We ran r²SCAN+U on LiMn4O8 in P2_12_12_1 and found that its average on-site force constant of Li is 67 N/m, its average on-site force constant of Mn is 421 N/m and its average on-site force constant of O is 235 N/m.
When CrTeS in P3m1 (at 300 K) is calculated with r²SCAN+rVV10 (remark: metallic, and in good metals electrons carry most of the heat; the lattice part leaves out scattering by electrons, so may be too high), the lattice component of thermal conductivity (κ_l) is 4.9 W/mK, the isotope-pure lattice thermal conductivity (LTC) is 5.0 W/mK, the lattice contribution to the thermal conductivity with 100 nm grains is 3.5 W/mK, the lattice contribution to the thermal diffusivity is 2.8 mm²/s, the volumetric heat capacity at constant volume is 1.74 MJ/(m³ K) and the specific-heat-weighted anharmonic phonon linewidth in percent of frequency is 1.9.
When Hg2Mn2SF6 in Fd-3m is calculated with PBEsol+U, the strongest infrared line wavenumber is 263 cm-1, the integrated intensity of the strongest infrared absorption band is 880 km/mol, the summed IR intensity ΣI_IR is 2540 km/mol and the max. polar LO freq. is 393 cm-1.
We ran r2SCAN meta-GGA on BaCuO2 (barium cuprate) in Cmcm and found that its square root of the a-axis mean-square displacement of O at 298 K is 0.090 Å, its RMS atomic displacement (O, b axis, 298 K) is 0.099 Å and its r.m.s. amplitude of thermal vibration of O along the c-axis at T = 298 K is 0.109 Å.